DFT results

Crystal, Symmetry, Case, Method, p-type carrier mobility at 600 K computed with AMSET [cm²/(V s)], "μh (AMSET, 600 K, second-best axis) [cm²/(V s)]", Polar optical phonon (POP) fraction of intrinsic hole scattering at 600 K [%], Fröhlich scattering rate for holes in the pristine material at 600 K [per ps], Hole mobility at p = 10¹⁹ cm⁻³ and 600 K (AMSET) [cm²/(V s)], Electrical conductivity σ computed with AMSET for 10¹⁹ cm⁻³ hole doping at 600 K [S/cm]
ScInS2, R-3m, "temperature: 600, bands: hse06, carriers: holes, doping: 19", "AMSET without the carriers' screening of phonons (r2SCAN's bands fitted to HSE06's, with spin-orbit coupling)", 21, 10, 96, 258.8, 20, 33